We ran HSE06 on Mo substituting for W in WN2 (Fd-3m) (1 in 8) and found that its calculated width of the largest electronic gap close to EF is 1.321 eV and its calculated HOMO-LUMO energy gap ΔEHL is 1.321 eV.
When Ge substituting for B (site 2 of 2) in Ba5B4O10F2 (C2/c) (1 in 8) is calculated with PBEsol, the calculated width of the largest electronic gap close to EF is 2.633 eV and the calculated HOMO-LUMO energy gap ΔEHL is 0.707 eV.
We ran HSE06 on a neutral Zn antisite on the Hg site (site 3 of 3) in HgZnS2 (Pm) (supercell size: 24 atoms) and found that its calculated width of the largest electronic gap close to EF is 1.612 eV and its calculated HOMO-LUMO energy gap ΔEHL is 1.612 eV.
When In4Ga3AlSb8 (Pm) is calculated with HSE06, the calculated width of the largest electronic gap close to EF is 0.452 eV and the calculated HOMO-LUMO energy gap ΔEHL is 0.452 eV.